r²SCAN+rVV10 predicts that a free-standing (0001) La2O3 slab (hexagonal, P-3m1) comprising 4 cation layers (hkl for a 3.9 × 3.9 × 6.1 Å cell, 2×2 in-plane cell, +3 NH3 per face per 53 Å²) (remark: not checked against measurements) has an average bond length of surface NH3 bonded to 1 metal atom of 2.85 Å, a mean Bader charge qB of surface NH3 ligands bound to 1 metal centre of -0.01 e, a mean cation–O bond length for 3-coordinate O at the surface of 2.37 Å, an average Bader charge on surface O atoms bonded to 3 cations of -1.37 e, a mean cation–O bond length for 4-coordinate O at the surface of 2.48 Å and an average Bader charge on surface O atoms bonded to 4 cations of -1.36 e.